| compound | space group | system | method | result |
|---|---|---|---|---|
| Sc2Co6B | Fm-3m | - | AM05 | DOS near E_F (about ±0.4 eV) 1.342 states/eV per atom |
| MgHf3Pt2 | Pmc21 | - | MS1 | DOS near E_F (about ±0.4 eV) 0.627 states/eV per atom |
| Zr3GeN | Cmcm | - | PBEsol | DOS near E_F (about ±0.4 eV) 0.471 states/eV per atom |
| D03 Fe3Ga | Fm-3m | Sn substituting for Ga, 25% Sn | r²SCAN | DOS near E_F (about ±0.4 eV) 0.747 states/eV per atom; spin polarization around the Fermi energy -59.10 %; cell spin magnetic moment 30.54 μB; largest on-site spin moment 2.721 μB |